Computed values

| Formula | Space group | System | Functional | Result |
|---|---|---|---|---|
| Co10GeB3 | Fm-3m | Ga as a dilute alloying solute | DFT (r2SCAN) | heat of solution of Ga -0.35 eV; heat of solution of Ga at saturation 0.03 eV; change of volume by one atom of Ga 1.2 Å³ |
| Ir2Si | Pnma | dilute Ga solute | DFT (r2SCAN) | heat of solution of Ga -0.95 eV; heat of solution of Ga at saturation -0.09 eV; change of volume by one atom of Ga 1.6 Å³ |
| HfTi5C5 | C2/m | Ga as a dilute alloying solute | DFT (r2SCAN) | heat of solution of Ga 1.71 eV; heat of solution of Ga at saturation 2.76 eV; change of volume by one atom of Ga 12.7 Å³ |
| FeSi | Pm-3m | Ga as a dilute alloying solute | DFT (r2SCAN) | heat of solution of Ga 0.09 eV; heat of solution of Ga at saturation 0.17 eV; change of volume by one atom of Ga 2.1 Å³; excess of the heat at saturation over that from the element 0.09 eV |
| Ti3B4 | Immm | Ga as a dilute alloying solute | DFT (r2SCAN) | heat of solution of Ga 1.18 eV; heat of solution of Ga at saturation 2.15 eV; change of volume by one atom of Ga 10.8 Å³ |